Simulation summary

* clean TiN (100) facet, tris(methylcyclopentadienyl)yttrium adsorbed on a full inhibitor layer of aniline (bound by aniline → C6H6N* + ½ H2; 4.5 per nm²), less one molecule per cell,, 10 Pa gas pressure, 1.78 nm² cell: transition-state theory on optB88-vdW//r²SCAN+rVV10 (remark: not checked against measurements; with estimated vibrations) log10 of the fractional coverage of physisorbed or chemisorbed intact molecules in equilibrium with the gas at 250 °C, not counting reactions -5.3
* methylated amorphous SiO2 (a model of SiOCH), with 2.8 Si-CH3 and 1.4 OH per nm², carrying the product of O-H* + Ru(EtCp)(NC4H4) → O-Ru(EtCp)* + pyrrole, H2 adsorbed, 10 Pa gas pressure, 1.45 nm² cell: transition-state theory on HSE06-D3(BJ)//r²SCAN+rVV10 (remark: not checked against measurements; one patch of a glass that a learned potential made; the reference surface relaxed to a lower form; the slab may have a lower form) log10 of the fractional coverage of physisorbed or chemisorbed intact molecules in equilibrium with the gas at 250 °C, not counting reactions -5.3
* amorphous HfO2 with 6.7×10¹⁴ OH/cm², tetrakis(dimethylamido)hafnium adsorbed on a full inhibitor layer of isopropanol (bound by iPrOH + OH* → C3H7O* + H2O; 5.0 per nm²), less one molecule per cell,, 10 Pa gas pressure, 1.19 nm² cell: transition-state theory on optB88-vdW//r²SCAN+rVV10 (remark: not checked against measurements; one patch of a glass that a learned potential made; with estimated vibrations) log10 of the fractional coverage of physisorbed or chemisorbed intact molecules in equilibrium with the gas at 250 °C, not counting reactions -7.0
* clean Cu(110), tricarbonyl(trimethylenemethane)ruthenium adsorbed on a full inhibitor layer of (dimethylamino)trimethylsilane (bound by SiMe3(NMe2) → SiC5H14N* + ½ H2; 1.9 per nm²), 10 Pa gas pressure, 1.08 nm² cell: transition-state theory on rev-vdW-DF2//r²SCAN+rVV10 (remark: not checked against measurements; with estimated vibrations) log10 of the fractional coverage of physisorbed or chemisorbed intact molecules in equilibrium with the gas at 250 °C, not counting reactions -9.2